First-principles data

PdBiBa2O6 (space group C2/m) / r²SCAN / hole mass parallel to the c-axis: 1.7 m0 / effective mass of holes in the b direction: 2.8 m0 / mh* normal to the bc plane: 30 m0
ThFeCl6 (space group C2/c) / r²SCAN+U+rVV10 / mh* (∥ a): 22 m0
Cs2TlNi2F7 (space group I4/mmm) / r²SCAN+U / mh* (ab plane): 1.5 m0
VAt2 (space group P-3m1) / r²SCAN+rVV10 / mh* (ab plane): 5.5 m0 / hole mass parallel to the c-axis: 9.7 m0
KS2 (space group I-42d) / r²SCAN+rVV10 / mh* (ab plane): 20 m0 / hole mass parallel to the c-axis: 3.3 m0
TiSe3 (space group P21/m) / r²SCAN+rVV10 / mh* (∥ a): 0.38 m0 / effective mass of holes in the b direction: 0.70 m0 / effective mass of holes along c*: 13 m0
MnLiKSe2 (space group I-4m2) / r²SCAN / mh* (ab plane): 1.4 m0 / hole mass parallel to the c-axis: 0.62 m0
CdFr4As2 (space group R-3m) / r²SCAN+rVV10 / mh* (ab plane): 1.1 m0 / hole mass parallel to the c-axis: 1.2 m0
C4H7N3O5S (space group Cc) / r²SCAN+rVV10 / hole effective mass mh* at 12° from the (001) normal: 9.6 m0 / effective mass of holes in the b direction: 13 m0 / hole effective mass at 12° from the a axis: 18 m0
SnAg3F7 (space group Cm) / r²SCAN / mh* (∥ a): 13 m0 / effective mass of holes in the b direction: 24 m0
C38H36 (space group P-1) / r²SCAN+rVV10 / hole effective mass at 19° from the a axis: 2.6 m0 / hole effective mass at 20° from the normal to the ac plane: 6.0 m0 / effective mass of holes along c*: 8.9 m0
TlVO5Te (space group Pna21) / r²SCAN / effective mass of holes in the b direction: 3.9 m0 / mh* (∥ a): 4.0 m0 / hole mass parallel to the c-axis: 4.7 m0
BaV12S16 (space group Cm) / r²SCAN / effective mass of holes in the b direction: 2.8 m0 / hole effective mass at 8° from the a axis: 5.1 m0 / hole effective mass mh* at 8° from the (001) normal: 21 m0
CrK2O3 (space group C2/c) / r²SCAN+U / valence-band hole effective mass at an angle of 4° to c: 8.3 m0
LiVSi2O6 (space group P21/c) / r²SCAN+U / hole mass parallel to the c-axis: 7.5 m0
MgBa3GeN4 (space group Pnna) / r²SCAN / hole mass parallel to the c-axis: 0.87 m0 / mh* (∥ a): 1.6 m0 / effective mass of holes in the b direction: 8.6 m0
Sr3CeS7 (space group Imm2) / r²SCAN+rVV10 / effective mass of holes in the b direction: 1.0 m0 / mh* (∥ a): 1.5 m0
PuNpK2Br8 (space group P-1) / r²SCAN+rVV10 / effective mass of holes in a direction inclined at 5° to [110]: 26 m0 / valence-band hole effective mass at an angle of 6° to c: 47 m0
Hf5Ba6S16 (space group I4/mmm) / r²SCAN+rVV10 / mh* (ab plane): 1.0 m0 / hole mass parallel to the c-axis: 16 m0
HP-KB3O5 (space group C2/c) / r²SCAN / hole mass parallel to the c-axis: 2.9 m0 / mh* normal to the bc plane: 8.1 m0 / effective mass of holes in the b direction: 14 m0
AgYSe2 (space group Cm) / r²SCAN / hole mass parallel to the c-axis: 0.29 m0 / effective mass of holes in the b direction: 0.39 m0 / mh* normal to the bc plane: 9.6 m0
Zn2MoO7Te (space group P21) / r²SCAN / hole effective mass mh* at 12° from the (001) normal: 6.2 m0 / effective mass of holes in the b direction: 6.5 m0 / hole effective mass at 12° from the a axis: 11 m0
Li2B2O8H4 (space group P21/c) / r²SCAN+rVV10 / hole mass parallel to the c-axis: 3.1 m0 / effective mass of holes in the b direction: 3.6 m0
C18H22CoN4O16 (space group P-1) / r²SCAN+rVV10 / mh* (∥ a): 21 m0